First-principles data

Crystal & Space group & Theory & Calculated band gap [eV] \\
\hline
La$_6$Pb$_2$Sn & Amm2 & HSE & 0.0 \\